Computed values

formula; system; functional; remark; result
bare Ru(0001) slab; "bis(ethylcyclopentadienyl)ruthenium adsorbed on a full inhibitor layer of acetic acid (bound by AcOH → C2H3O2* + ½ H2; 7.6 per nm²), less one molecule per cell,, 1.57 nm² supercell"; transition-state theory on optB88-vdW//r2SCAN+rVV10; "not checked against measurements; with estimated vibrations"; "log10 k_des (k_des in s⁻¹) for desorption of the intact molecule at 150 °C 10.0; log10 k_des (k_des in s⁻¹) for desorption of the intact molecule at 250 °C 11.6; log10 k_des (k_des in s⁻¹) for desorption of the intact molecule at 350 °C 12.6"
Ga(OH)2(H2O)-OIn(OH)2(H2O) + HF reaction in water (Ga-O cleavage, cluster model of In, Ga, Zn or Sn oxide, e.g. IGZO, ITO); 3 additional explicit H₂O, etchant at 1 mol L⁻¹, path starting with binding of the new group at the metal center; ωB97M-V/SMD//B3LYP-D4; "this method missed its lab check; includes the metal's uptake of water; the metal may hold too few waters; forms with a further bridge, which can be much lower, were left out"; "electronic energy of the reactant complex relative to the isolated reactants -137.1 kJ/mol; electronic energy of the Ga–F bond-forming first transition state with respect to the separated reactants -112.3 kJ/mol; electronic energy change from separated reactants to the intermediate in which the metal has gained a ligand other than water and the bond is still intact -135.5 kJ/mol; electronic energy of the gallium–oxygen bond cleavage transition state (TS2) referenced to the infinitely separated reactants -106.9 kJ/mol; E_elec(PC) rel. to isolated reactants -114.0 kJ/mol"
Si (Fd-3m) with Al on 0.781% of the Si sites (3.9×10²⁰ cm⁻³); periodic array of neutral dopants, at the undoped r2SCAN lattice, no spin-orbit coupling; LAK on r2SCAN geometries; the same calculation in HSE06 missed its lab check; "theoretical Δ(E_C − E_V) of the pristine host with the same density p of jellium-compensated holes 0.008 eV; optical effective mass of the undoped host with the same number of holes in a jellium background 0.361 m₀; unscreened free-carrier plasma energy of the dopant-free host under p-type jellium doping to the same carrier concentration 1.22 eV"
TiSi2(111) surface reaction Si2H6* → SiH3SiH2* + H* (C54 structure, Si-terminated slab, 10.3 at./nm² of preadsorbed Cl); surface cell area 1.36 nm²; rev-vdW-DF2; "not checked against measurements; the surface itself rearranges; the layer rearranges into a lower form than its reference; an adsorbed state may be short-lived; it may split as it lands; the layer rearranges into a higher form than its reference, and a lower one may exist; the layer has a lower arrangement that the search missed; may include a further rebuilding of the surface"; reaction energy at infinite separation of the adsorbed species -0.34 eV